DFT results

Hg2AlBiO6 [R3], on the lattice of Cd2AlBiO6 / PBEsol (remark: without LO-TO splitting) / highest optical phonon frequency at Γ 600 cm⁻¹
CdTlP3O6 [R3, rhombohedral] / SevenNet-0 (machine-learned potential) / frequency of the lowest Γ-point optical mode (negative values denote imaginary frequencies) 39.03 cm⁻¹